Simulation summary

a free-standing (111) film of 8 cation layers cut from monoclinic (P21/c) Hf0.5Zr0.5O2, Hf and Zr in alternate planes, with 4 H2O taken up on each face per 49 Å² cell | r2SCAN+rVV10 (remark: not checked against measurements; sensitive to the arrangement of H) | ⟨d(OH–cation)⟩ for OH shared by 2 cations (higher-vacuum-level surface): 2.15 Å | average Bader charge of OH bridging 2 cations on the termination with the higher vacuum level: -0.69 e | average bond length of 1-fold cation-coordinated H<sub>2</sub>O at the termination with the higher vacuum level: 2.41 Å | mean net charge per H<sub>2</sub>O from Bader analysis (bound to 1 cation, higher-vacuum-level face): 0.01 e